At the r2SCAN+rVV10 level, PtNiSe4 (P1, triclinic) shows a formation energy of -0.38 eV/atom.

At the r2SCAN meta-GGA level, TiNiAl5 (P4/mmm) shows a lattice constant a of 4.048 Å and a lattice constant c of 6.497 Å.